{"formula": "ordered In0.25Ga0.75Se0.75S0.25", "sg": "Pm, #6", "xc": "r2SCAN+D4", "electron effective mass m* [m₀]": 0.17}
{"formula": "GaAlAsSb", "sg": "Pmc21", "xc": "DFT-r2SCAN", "electron effective mass m* [m₀]": 0.09}
{"formula": "ordered Mg0.25Cd0.5Zn0.25Se", "sg": "P3m1, #156", "xc": "DFT-PBEsol", "electron effective mass m* [m₀]": 0.10}
{"formula": "SrCaPd2O6", "sg": "Amm2", "xc": "SG4", "electron effective mass m* [m₀]": 1.08}
{"formula": "Ca2CdO3", "sg": "Immm, #71", "xc": "DFT-r2SCAN", "electron effective mass m* [m₀]": 0.36}
{"formula": "GaAl4AsSb4", "sg": "Imm2", "xc": "DFT-PBEsol", "electron effective mass m* [m₀]": 0.08}
{"formula": "Re2SeTe3", "sg": "P-1", "case": "sheet, 1 layer", "xc": "r2SCAN+D3(BJ)", "electron effective mass m* [m₀]": 1.56}
{"formula": "ordered Hf0.6Zr0.4S0.8Se1.2", "sg": "Cm, #8", "xc": "r2SCAN+D3(BJ)", "remark": "doubtful", "electron effective mass m* [m₀]": 0.55}